DFT results

formula, space group, system, theory, remark, result
gas-phase dissociative electron attachment e⁻ + InMe2(NEt2) → InMe2⁻ + NEt2, -, -, B2GP-PLYP-D3(BJ)//ωB97X-D3(BJ), not checked against measurements, thermochemical threshold at 0 K 1.48 eV
HfSi2, Cmcm, "point defect Hf_Si, site symmetry m2m, multiplicity 4, lowest of such forms found", RPBE + dilute-defect thermodynamics with r²SCAN vibrations, not checked against measurements, "log10 of the equilibrium defect site fraction (per lattice site) at 400 °C, on-stoichiometry -21.3; base-10 logarithm of the equilibrium number of defects per lattice site at 400 °C in off-stoichiometric material with 0.2 at.% excess hafnium -13.7; base-10 logarithm of the equilibrium number of defects per lattice site at 400 °C in off-stoichiometric material with 0.2 at.% excess silicon -25.0"
non-crystalline Si3N4 with surface concentrations [NH2] = 4.3 nm⁻² and [NH] = 4.3 nm⁻², -, "etch step (*N)3SiF + HF(g) → (*N)2SiF2 + *NH (HF breaking the Si-N back bond, with a neighbouring group of the surface as the proton's relay), 1.16 nm² slab cell, reaction at the Si with starting bonds of 1.61 Å to F and 1.74, 1.74 and 1.75 Å to N, of which the 1.74 Å one is cleaved", r²SCAN+rVV10, "one patch of a glass that a learned potential made; one site of one small amorphous model; the saddle covers only a later part of the step; the surface is metastable, as it has a lower form", TS imaginary frequency (lower bound) 1478 cm^-1
α-quartz SiO2, -, "Al_Si–Cu_i, charge -1, spin 1/2, about C2 symmetry, nucleus: Cu with 2 O at 2.07 Å and 1 Si at 2.30 Å, part of the defect and with the most spin", DD-PBE0 on HSE06 geometries, "transition-metal guests' couplings missed their lab check; this charge is never the stable one; the orbital term is left out, and may be large", ⁶³Cu anisotropic HFCC T with A∥ = A_iso + 2T 46.6 MHz
3C-SiC, F-43m, point defect Mn_i, HSE06, -, "shortest Mn–C separation, defect charge +2 1.95 angstrom; shortest Mn–Si separation, defect charge +1 2.07 angstrom"
SiO2 on Si(001), -, "Si dangling bond (backed by three Si, a model of the Pb1 centre) near the interface, 0.6 Å into the Si from interface 2, total charge 0, reaction: Si-H + HF → Si-F + H2", r²SCAN + transition-state theory with a kT/h prefactor, one path at one site in one model; the products have a lower arrangement; not checked against measurements, decadic logarithm of the ZPVE-corrected rate constant of the reverse reaction in s⁻¹ at 125 °C -11.9; decadic logarithm of the ZPVE-corrected rate constant of the reverse reaction in s⁻¹ at 400 °C -1.5
reaction Ta((CH3)3CN)(N(CH3)2)(NH)* → Ta((CH3)3CN)(HN(CH3)2)N* on N-terminated ε-TaN(10-11), -, -, rev-vdW-DF2, -, "N-H separation at the saddle point for the dissociating bond 1.28 angstrom; r(N···H) of the newly forming bond in the transition structure 1.35 angstrom; absolute value of the transition-state imaginary frequency, frozen slab 1324 cm^-1; net Bader charge of the adsorbate at the transition state -0.43 e; zero-point energy correction to the forward activation energy -0.10 eV"
dissociation of adsorbed CH2NCH into adsorbed CH2N and CH on the Si-terminated (112) surface of tetragonal WSi2, -, -, harmonic transition-state theory on rev-vdW-DF2, "this method missed its lab check on barriers; the barrier may be too low, as DFT didn't follow the whole path", "200 °C forward rate constant, log10(k/s⁻¹) -2.2; 300 °C forward rate constant, log10(k/s⁻¹) 0.5; 400 °C forward rate constant, log10(k/s⁻¹) 2.3"
a regular C-C bond near the interface of SiO2 on the polar faces of 4H-SiC (model 4), -, "1.1 Å into the 4H-SiC from interface 1, the Si face, (0001), of 4H-SiC against SiO2, total charge 0, reaction: C-C + H2 → C-H + H-C", r²SCAN, one path at one site in one model; not checked against measurements, "ΔE‡ (forward) 3.30 eV; reverse barrier 3.53 eV; reaction energy, ΔE -0.23 eV"
gas-phase dissociation C5F10O → i-C3F7 + CF3CO, -, parent molecule: perfluoro(3-methyl-2-butanone), r²SCAN-D4//ωB97X-D3(BJ), not checked against measurements, bond dissociation energy at 0 K 3.03 eV
Co/Si-terminated CoSi2(110) with one Co atom 3.8 Å below the surface replaced by Br, -, -, rev-vdW-DF2, -, signed vertical distance of Br above the clean slab's top atoms -3.60 angstrom; off-site displacement of Br 0.19 angstrom; Br–Si NN distance 2.66 angstrom; atoms-in-molecules (AIM) charge of bromine -0.70 e; maximum displacement of the host atoms 0.61 angstrom
aqueous-phase [TaO(C6H4NO2)(OH)2(H2O)], -, "octahedral, singlet, ligand bound by 1 carboxyl O and 1 ring N; ligand, in any protonation state: picolinate", B3LYP-D4/C-PCM with 12 explicit outer waters, -, number of hydrogen bonds accepted from outer-sphere water molecules 6
InGaZnO4, P2/m, "Hg on Ga's site, Ga and Zn ordered in rows, charge -1", r²SCAN, -, "mean Bader charge on 3 Zn atoms at 3.4 Å from the defect centre 1.32 e; mean Bader charge on 2 Ga atoms at 3.4 Å from the defect centre 1.91 e; In Bader charge (one atom, 3.7 Å from the defect center) 1.94 e; mean Bader charge on 3 O atoms at 4.1 Å from the defect centre -1.31 e"
heavily doped SiGe (F-43m) with 3.12% substitution of Ge by Ga ([Ga] = 7.3×10²⁰ cm⁻³), -, "long-range-ordered alloy, regularly spaced neutral dopants, constrained to the pristine r2SCAN cell, no SO coupling", LAK on r²SCAN geometries, not checked against measurements, "undoped-host L-valley offset EL − Ec 0.451 eV; change in L-valley energy upon doping, measured from the conduction band edge 0.012 eV"
gaseous Se(SiH3), -, name: (silyl)selenium, binary-encounter-Bethe (BEB) theory on Hartree-Fock orbitals with an ωB97M-V threshold, not checked against measurements, ⟨σ_ion v⟩ for Maxwellian electrons at kT_e = 2 eV 3.2e-16 m³/s; ⟨σ_ion v⟩ for Maxwellian electrons at kT_e = 3 eV 2.5e-15 m³/s; ⟨σ_ion v⟩ for Maxwellian electrons at kT_e = 5 eV 1.5e-14 m³/s; ⟨σ_ion v⟩ for Maxwellian electrons at kT_e = 10 eV 7e-14 m³/s
bixbyite In2O3, Ia-3, "point defect La_In, Wyckoff position 24d, coordinated by 6 O at an average distance of 2.19 Å", HSE06, less sure for a partly filled d or f shell; the carriers may be the host's own; a charge may not be stable; the host's gap may be too narrow, E(0/2+) - E_VBM 0.37 eV; E_CBM - E(0/2+) 2.24 eV
GaN, -, "point defect Ge_N, net magnetization 0 μB (q = +5), 1 μB (q = +4), metastable geometry for q = +4", r²SCAN + one-dimensional multiphonon theory with HSE06 coupling, "it has rearranged away from the named sites; the same atoms are lower as another defect; one charge is never the lowest (negative U); an unsure charge correction; from an extrapolated curve; other routes probably dominate; such values missed their lab check badly, and real capture can be far faster", "electron-capture cross section of the +5 charge state at 300 K, direct multiphonon process 4.7e-17 cm²"
cassiterite (SnO2), -, "point defect Mg_i, in the lowest-lying minimum on its diffusion path", PBEsol, not checked against measurements, "Ω_rel for q = +2 with EF at the valence-band maximum 8.3 Å^3; V_rel (q = +2, EF = CBM) 25.5 Å^3"
CH2 on S's site in free-standing monolayer 2H-MoS2, -, -, dielectric-dependent range-separated hybrid r²SCAN, a charge is only barely stable, thermodynamically stable charge state with the Fermi level at mid-gap 0.00 e; most positive stable charge state 0.00 e; lowest stable charge state -1 e
the gas-phase dissociative ionization e⁻ + C2F5I → CF2ICF2 + F⁺ + 2 e⁻, -, parent molecule: pentafluoroiodoethane, r²SCAN-D4//ωB97X-D3(BJ), -, thermochemical threshold at 0 K 22.57 eV
wurtzite AlN with Sc on 41.7% of the cation sites, -, "(0001) film at +2% biaxial strain, one quasi-random Al28Sc20N48 cell, uniform polarization reversal through the layered hexagonal structure", r²SCAN+rVV10, -, "ferroelectric polarization Ps along c, half of the total reversal 2P_s 82.7 μC/cm2; mean distance moved by the anions relative to the cations 0.775 angstrom; mean effective charge of an anion over its switching displacement -3.15 e"
otherwise hydrogen-covered silicon (001)-(2×1) surface, -, "reaction GeH3* → GeH* + H2(g) (elimination from an adsorbed fragment; the group's H leaves with one of its own H atoms) at the two atoms of one dimer (Si-GeH3 and Si-H), periodic surface cell, 2.36 nm²", ωB97M-V//r²SCAN+rVV10 with a CCSD(T) cluster correction, not checked against measurements; a higher saddle may lie on the way; the surface rearranged as it relaxed, "energy barrier 1.89 eV; energy barrier of the reverse surface reaction, from adsorbed products 0.48 eV"
solid HfF4, C2/c, etch reaction HfF4(s) + 4 H2(g) → HfH4(g) + 4 HF(g), RPBE//r²SCAN+rVV10, only r2SCAN+rVV10 has a lab check's verdict, "overall reaction energy, normalised to the number of atoms removed 9.42 eV"
gas-phase reaction SiH3(NiPr2) → SiH4 + iPrN=CMe2, -, -, PBE0-D3(BJ), not checked against measurements, enthalpy of activation at 298 K (one step) 279.3 kJ/mol; activation entropy ΔS‡ at T = 298 K and p = 1 bar for a single step -11 J/(mol K)